DFT results

Formula & Symmetry & Case & Method & Total magnetic moment per cell [μ_B] & Maximum site-projected spin moment [μ_B] \\
\hline
GeHf2O8Si & I-4, tetragonal & N at the O position (next to 1 Ge), with 12.5% nitrogen & DFT (PBE) & 1 & 0.523 \\